Simulation summary

According to r2SCAN, HfCe₃O₈ [C2/c] has an average volume per atom of 13.1 Å³/atom.
According to r2SCAN, the (21-31) surface of Hf12N13 [R-3] has an E_vac − EF of 2.44 eV.
At the r2SCAN level, CuAsTe (0001) [P-3m1] (slab: large) shows a H adsorption energy (r2SCAN) of 0.05 eV.
At the LDA level, lanthanum tungsten nitride (LaWN₃) [C2/c] shows a compression modulus of 96 GPa.
In experiments on TiO2 (rutile, P42/mnm), the bulk modulus is 216 GPa. According to r2SCAN, titania (TiO₂) [C2/m] has a compression modulus of 191 GPa.
According to r²SCAN+rVV10, Cd₅Ag₄Cs [P4/nmm] has a density of 7.43 g/cm3, a formation energy ΔEcp relative to the most competing phases of 52 meV/atom, an atomization energy per atom of 2.03 eV/atom and a total DOS at the Fermi energy of 0.38 per eV per atom.
At the r2SCAN level, Be₂Si₂C₃ [P-4m2] shows an average volume per atom of 8.8 Å³/atom.
According to r2SCAN, Mn₁₅KS₁₅Cl [Cm] has a highest magnetic moment on any atom of 4.19 μ_B, a magnetic polarization J of 0.08 T and a FM stabilisation energy against the most favourable competing order of -156 meV per magnetic atom.